Calculated properties

We ran r2SCAN + Boltzmann transport with a constant relaxation time on Al2Ru3La5 (I213) (r2SCAN structure) (remark: this method missed its lab check on Hall coefficients for a constant mean free path) and found that its initial slope dρ_H/dB of the ordinary Hall resistivity at 295 K (negative if electron-like) is 1.21 ×10⁻¹⁰ m³/C.

When InRuSc2 (P4/mmm) is calculated with PBEsol + Boltzmann transport with electron-phonon scattering (remark: the same calculation in r2SCAN missed its lab check on Hall coefficients for a constant mean free path), the ordinary Hall effect (OHE) coefficient in a weak a-axis magnetic field at 295 K (negative for electrons) is 2.91 ×10⁻¹⁰ m³/C, the 295 K low-field ordinary Hall coefficient (B along c, electrons negative, holes positive) is 7.83 ×10⁻¹⁰ m³/C, the direction-averaged ordinary low-field Hall coefficient RH at 295 K (negative for electrons) is 4.55 ×10⁻¹⁰ m³/C and the phonon-limited Hall mobility at 295 K from direction-averaged transport coefficients is 33 cm²/Vs.

When LaI2 (I4/mmm) (r2SCAN structure) is calculated with LAK + Boltzmann transport with a constant mean free path (remark: the same calculation in r2SCAN missed its lab check; without dispersion, so weakly bound layers or chains may lie too far apart; the mean Hall coefficient's sign depends on the scattering that is assumed; so anisotropic that a polycrystal's value can lie far from the mean; numerically unsure, as it hardly conducts in one direction), the ordinary Hall effect (OHE) coefficient in a weak a-axis magnetic field at 295 K (negative for electrons) is 3.88 ×10⁻¹⁰ m³/C, the 295 K low-field ordinary Hall coefficient (B along c, electrons negative, holes positive) is 6.23 ×10⁻¹⁰ m³/C and the direction-averaged ordinary low-field Hall coefficient RH at 295 K (negative for electrons) is 4.66 ×10⁻¹⁰ m³/C.

We ran HSE06 + Boltzmann transport with a constant mean free path on In4Ni2Lu5 (Pbam) (r2SCAN structure, axes c < a < b) (remark: the same calculation in r2SCAN missed its lab check; so anisotropic that a polycrystal's value can lie far from the mean) and found that its ordinary Hall effect (OHE) coefficient in a weak a-axis magnetic field at 295 K (negative for electrons) is -1.68 ×10⁻¹⁰ m³/C, its ordinary low-field Hall coefficient RH for B ∥ b at 295 K (negative for electrons) is 0.893 ×10⁻¹⁰ m³/C, its 295 K low-field ordinary Hall coefficient (B along c, electrons negative, holes positive) is -11.8 ×10⁻¹⁰ m³/C and its direction-averaged ordinary low-field Hall coefficient RH at 295 K (negative for electrons) is -4.21 ×10⁻¹⁰ m³/C.

When Bi3Ba (Pm-3m) (r2SCAN structure) is calculated with PBEsol + Boltzmann transport with a constant mean free path (remark: the same calculation in r2SCAN missed its lab check; without dispersion, so weakly bound layers or chains may lie too far apart; the lattice has imaginary phonons at 295 K in one or more functionals), the initial slope dρ_H/dB of the ordinary Hall resistivity at 295 K (negative if electron-like) is 1.53 ×10⁻¹⁰ m³/C.

When Pb3Y (Pm-3m) (r2SCAN structure) is calculated with PBEsol + Boltzmann transport with a constant relaxation time (remark: the same calculation in r2SCAN missed its lab check on Hall coefficients for a constant mean free path), the initial slope dρ_H/dB of the ordinary Hall resistivity at 295 K (negative if electron-like) is 0.877 ×10⁻¹⁰ m³/C.

When Pb3Au (I-42m) (r2SCAN structure) is calculated with LAK + Boltzmann transport with a constant relaxation time (remark: the same calculation in r2SCAN missed its lab check on Hall coefficients for a constant mean free path; a component's sign depends on the scattering that is assumed), the ordinary Hall effect (OHE) coefficient in a weak a-axis magnetic field at 295 K (negative for electrons) is 2.68 ×10⁻¹⁰ m³/C, the 295 K low-field ordinary Hall coefficient (B along c, electrons negative, holes positive) is 4.31 ×10⁻¹⁰ m³/C and the direction-averaged ordinary low-field Hall coefficient RH at 295 K (negative for electrons) is 3.22 ×10⁻¹⁰ m³/C.

When PtSrAs (P63/mmc) (r2SCAN structure) is calculated with PBEsol + Boltzmann transport with a constant relaxation time (remark: the same calculation in r2SCAN missed its lab check on Hall coefficients for a constant mean free path; so anisotropic that a polycrystal's value can lie far from the mean), the ordinary Hall effect (OHE) coefficient in a weak a-axis magnetic field at 295 K (negative for electrons) is 2.48 ×10⁻¹⁰ m³/C, the 295 K low-field ordinary Hall coefficient (B along c, electrons negative, holes positive) is 5.17 ×10⁻¹⁰ m³/C and the direction-averaged ordinary low-field Hall coefficient RH at 295 K (negative for electrons) is 3.38 ×10⁻¹⁰ m³/C.

We ran PBEsol + Boltzmann transport with a constant relaxation time on InPt4La (F-43m) (r2SCAN structure) (remark: the same calculation in r2SCAN missed its lab check on Hall coefficients for a constant mean free path; the mean Hall coefficient's sign depends on the scattering that is assumed) and found that its initial slope dρ_H/dB of the ordinary Hall resistivity at 295 K (negative if electron-like) is 2.66 ×10⁻¹⁰ m³/C.

When AlPdCa (Pbcm) (r2SCAN structure, axes c < a < b) is calculated with r2SCAN + Boltzmann transport with a constant relaxation time (remark: this method missed its lab check on Hall coefficients for a constant mean free path; so anisotropic that a polycrystal's value can lie far from the mean), the ordinary Hall effect (OHE) coefficient in a weak a-axis magnetic field at 295 K (negative for electrons) is 0.065 ×10⁻¹⁰ m³/C, the ordinary low-field Hall coefficient RH for B ∥ b at 295 K (negative for electrons) is -6.57 ×10⁻¹⁰ m³/C, the 295 K low-field ordinary Hall coefficient (B along c, electrons negative, holes positive) is -7.83 ×10⁻¹⁰ m³/C and the direction-averaged ordinary low-field Hall coefficient RH at 295 K (negative for electrons) is -4.78 ×10⁻¹⁰ m³/C.

We ran r2SCAN+SOC + Boltzmann transport with a constant relaxation time on OsTaTe4 (Pmn21) (r2SCAN structure, axes a < b < c) (remark: the same calculation in r2SCAN missed its lab check on Hall coefficients for a constant mean free path; without dispersion, so weakly bound layers or chains may lie too far apart; so anisotropic that a polycrystal's value can lie far from the mean) and found that its ordinary Hall effect (OHE) coefficient in a weak a-axis magnetic field at 295 K (negative for electrons) is -12.3 ×10⁻¹⁰ m³/C, its ordinary low-field Hall coefficient RH for B ∥ b at 295 K (negative for electrons) is 23.2 ×10⁻¹⁰ m³/C, its 295 K low-field ordinary Hall coefficient (B along c, electrons negative, holes positive) is 3.30 ×10⁻¹⁰ m³/C and its direction-averaged ordinary low-field Hall coefficient RH at 295 K (negative for electrons) is 4.75 ×10⁻¹⁰ m³/C.

When eta2-AlCu (r2SCAN structure, axes b < c < a) is calculated with r2SCAN + Boltzmann transport with a constant mean free path (remark: this method missed its lab check), the direction-averaged ordinary low-field Hall coefficient RH at 295 K (negative for electrons) is 1.34 ×10⁻¹⁰ m³/C.

We ran PBEsol + Boltzmann transport with a constant relaxation time on Nb4SrO6 (P4/mmm) (r2SCAN structure) (remark: the same calculation in r2SCAN missed its lab check on Hall coefficients for a constant mean free path; the mean Hall coefficient's sign depends on the scattering that is assumed; so anisotropic that a polycrystal's value can lie far from the mean; numerically unsure, as it hardly conducts in one direction) and found that its ordinary Hall effect (OHE) coefficient in a weak a-axis magnetic field at 295 K (negative for electrons) is 1.71 ×10⁻¹⁰ m³/C, its 295 K low-field ordinary Hall coefficient (B along c, electrons negative, holes positive) is -2.38 ×10⁻¹⁰ m³/C and its direction-averaged ordinary low-field Hall coefficient RH at 295 K (negative for electrons) is 0.349 ×10⁻¹⁰ m³/C.

We ran PBEsol + Boltzmann transport with a constant mean free path on La3Ge3Cl2 (C2/m) (r2SCAN structure, axes b < c < a) (remark: the same calculation in r2SCAN missed its lab check; without dispersion, so weakly bound layers or chains may lie too far apart; the mean Hall coefficient's sign depends on the scattering that is assumed; so anisotropic that a polycrystal's value can lie far from the mean) and found that its direction-averaged ordinary low-field Hall coefficient RH at 295 K (negative for electrons) is 7.40 ×10⁻¹⁰ m³/C.

When ZrGe2 (Cmcm) (r2SCAN structure, axes c < a < b) is calculated with r2SCAN + Boltzmann transport with a constant relaxation time (remark: this method missed its lab check on Hall coefficients for a constant mean free path; so anisotropic that a polycrystal's value can lie far from the mean), the ordinary Hall effect (OHE) coefficient in a weak a-axis magnetic field at 295 K (negative for electrons) is -28.3 ×10⁻¹⁰ m³/C, the ordinary low-field Hall coefficient RH for B ∥ b at 295 K (negative for electrons) is -2.76 ×10⁻¹⁰ m³/C, the 295 K low-field ordinary Hall coefficient (B along c, electrons negative, holes positive) is -32.8 ×10⁻¹⁰ m³/C and the direction-averaged ordinary low-field Hall coefficient RH at 295 K (negative for electrons) is -21.3 ×10⁻¹⁰ m³/C.

When Pd5La (P6/mmm) (r2SCAN structure) is calculated with LAK + Boltzmann transport with a constant relaxation time (remark: the same calculation in r2SCAN missed its lab check on Hall coefficients for a constant mean free path), the ordinary Hall effect (OHE) coefficient in a weak a-axis magnetic field at 295 K (negative for electrons) is -0.117 ×10⁻¹⁰ m³/C, the 295 K low-field ordinary Hall coefficient (B along c, electrons negative, holes positive) is 1.39 ×10⁻¹⁰ m³/C and the direction-averaged ordinary low-field Hall coefficient RH at 295 K (negative for electrons) is 0.383 ×10⁻¹⁰ m³/C.

When RhYB4 (Pbam) (r2SCAN structure, axes c < a < b) is calculated with r2SCAN + Boltzmann transport with a constant mean free path (remark: this method missed its lab check; the mean Hall coefficient's sign depends on the scattering that is assumed; the bands' parts of the mean Hall coefficient nearly cancel, so unequal scattering could change even its sign), the ordinary Hall effect (OHE) coefficient in a weak a-axis magnetic field at 295 K (negative for electrons) is -2.61 ×10⁻¹⁰ m³/C, the ordinary low-field Hall coefficient RH for B ∥ b at 295 K (negative for electrons) is 3.47 ×10⁻¹⁰ m³/C, the 295 K low-field ordinary Hall coefficient (B along c, electrons negative, holes positive) is -5.06 ×10⁻¹⁰ m³/C and the direction-averaged ordinary low-field Hall coefficient RH at 295 K (negative for electrons) is -1.40 ×10⁻¹⁰ m³/C.

We ran PBEsol + Boltzmann transport with a constant relaxation time on Cu3Au-type InZr3 (r2SCAN structure) (remark: the same calculation in r2SCAN missed its lab check on Hall coefficients for a constant mean free path) and found that its initial slope dρ_H/dB of the ordinary Hall resistivity at 295 K (negative if electron-like) is 1.91 ×10⁻¹⁰ m³/C.

When AuCu3-type YIn3 (Pm-3m) is calculated with r2SCAN + Boltzmann transport with electron-phonon scattering (remark: this method missed its lab check on Hall coefficients for a constant mean free path), the initial slope dρ_H/dB of the ordinary Hall resistivity at 295 K (negative if electron-like) is -3.39 ×10⁻¹⁰ m³/C and the phonon-limited μH(295 K) is 25 cm²/Vs.

We ran r2SCAN+SOC + Boltzmann transport with a constant mean free path on Zr2TlC (P63/mmc) (r2SCAN structure) (remark: the same calculation in r2SCAN missed its lab check; so anisotropic that a polycrystal's value can lie far from the mean) and found that its ordinary Hall effect (OHE) coefficient in a weak a-axis magnetic field at 295 K (negative for electrons) is 17.6 ×10⁻¹⁰ m³/C, its 295 K low-field ordinary Hall coefficient (B along c, electrons negative, holes positive) is 4.71 ×10⁻¹⁰ m³/C and its direction-averaged ordinary low-field Hall coefficient RH at 295 K (negative for electrons) is 13.3 ×10⁻¹⁰ m³/C.

We ran r2SCAN + Boltzmann transport with a constant mean free path on vulcanite copper(II) telluride (r2SCAN structure, axes a < b < c) (remark: this method missed its lab check; without dispersion, so weakly bound layers or chains may lie too far apart; the lattice has imaginary phonons at 295 K in one or more functionals; so anisotropic that a polycrystal's value can lie far from the mean; numerically unsure, as it hardly conducts in one direction) and found that its ordinary Hall effect (OHE) coefficient in a weak a-axis magnetic field at 295 K (negative for electrons) is -1.31 ×10⁻¹⁰ m³/C, its ordinary low-field Hall coefficient RH for B ∥ b at 295 K (negative for electrons) is -2.85 ×10⁻¹⁰ m³/C, its 295 K low-field ordinary Hall coefficient (B along c, electrons negative, holes positive) is 1.03 ×10⁻¹⁰ m³/C and its direction-averaged ordinary low-field Hall coefficient RH at 295 K (negative for electrons) is -1.04 ×10⁻¹⁰ m³/C.

When Ru4SrSb12 (Im-3) (r2SCAN structure) is calculated with PBEsol + Boltzmann transport with a constant relaxation time (remark: the same calculation in r2SCAN missed its lab check on Hall coefficients for a constant mean free path; may not be converged), the initial slope dρ_H/dB of the ordinary Hall resistivity at 295 K (negative if electron-like) is 1.73 ×10⁻¹⁰ m³/C.

When NiW2B2 (Immm) (r2SCAN structure, axes a < b < c) is calculated with r2SCAN+SOC + Boltzmann transport with a constant mean free path (remark: the same calculation in r2SCAN missed its lab check), the ordinary Hall effect (OHE) coefficient in a weak a-axis magnetic field at 295 K (negative for electrons) is -10.4 ×10⁻¹⁰ m³/C, the ordinary low-field Hall coefficient RH for B ∥ b at 295 K (negative for electrons) is -4.28 ×10⁻¹⁰ m³/C, the 295 K low-field ordinary Hall coefficient (B along c, electrons negative, holes positive) is 6.12 ×10⁻¹⁰ m³/C and the direction-averaged ordinary low-field Hall coefficient RH at 295 K (negative for electrons) is -2.85 ×10⁻¹⁰ m³/C.

When Cu3Au-type ZnPt3 (r2SCAN structure) is calculated with r2SCAN + Boltzmann transport with a constant mean free path (remark: this method missed its lab check), the initial slope dρ_H/dB of the ordinary Hall resistivity at 295 K (negative if electron-like) is 0.614 ×10⁻¹⁰ m³/C.